We ran detailed balance with unit sticking on r2SCAN+rVV10//rev-vdW-DF2 on AlH2Cp adsorbed on Al-terminated Ni2Al3(10-11) (remark: the same calculation in rev-vdW-DF2 missed its lab check on binding energies; an adsorbate's ring lies on the surface, and has nearly left its metal) and found that its base-10 logarithm of the desorption rate constant in s⁻¹ at 200 °C is -8.3, its base-10 logarithm of the desorption rate constant in s⁻¹ at 300 °C is -3.4 and its base-10 logarithm of the desorption rate constant in s⁻¹ at 400 °C is 0.1. When SiI2 on Si-terminated HfSi(210) (b < c < a setting) is calculated with detailed balance with unit sticking on optB88-vdW//rev-vdW-DF2 (remark: the same calculation in rev-vdW-DF2 missed its lab check on binding energies), the base-10 logarithm of the desorption rate constant in s⁻¹ at 200 °C is -16.0, the base-10 logarithm of the desorption rate constant in s⁻¹ at 300 °C is -10.3 and the base-10 logarithm of the desorption rate constant in s⁻¹ at 400 °C is -6.3. When CO on the Al/Cu-terminated (101) facet of the θ phase of CuAl2 is calculated with detailed balance with unit sticking on rev-vdW-DF2 (remark: this method missed its lab check on binding energies), the base-10 logarithm of the desorption rate constant in s⁻¹ at 200 °C is 9.4, the base-10 logarithm of the desorption rate constant in s⁻¹ at 300 °C is 10.6 and the base-10 logarithm of the desorption rate constant in s⁻¹ at 400 °C is 11.4. We ran detailed balance with unit sticking on RPBE//rev-vdW-DF2 on CH3CHNCH3 adsorbed on the (010) surface of NiSi with mixed Ni/Si termination (lattice parameters b < a < c) (remark: the same calculation in rev-vdW-DF2 missed its lab check on binding energies) and found that its base-10 logarithm of the desorption rate constant in s⁻¹ at 200 °C is 8.1, its base-10 logarithm of the desorption rate constant in s⁻¹ at 300 °C is 9.9 and its base-10 logarithm of the desorption rate constant in s⁻¹ at 400 °C is 11.1. When CH3C(O)CHCCH2 adsorbed on the Al/Ru-terminated RuAl(110) surface is calculated with detailed balance with unit sticking on rev-vdW-DF2 (remark: this method missed its lab check on binding energies), the base-10 logarithm of the desorption rate constant in s⁻¹ at 200 °C is -15.0, the base-10 logarithm of the desorption rate constant in s⁻¹ at 300 °C is -9.0 and the base-10 logarithm of the desorption rate constant in s⁻¹ at 400 °C is -4.8.